| Compound | Space group | Case | Method | Remark | Result |
|---|---|---|---|---|---|
| Pb4GeTe5 | I4/mmm | at the lattice parameters of Pb4SnTe5 | HSE06 | - | calculated band gap 1.2 eV |
| CaAu2P | Cm | - | PBEsol | without LO-TO splitting | highest zone-center phonon 356 cm-1 |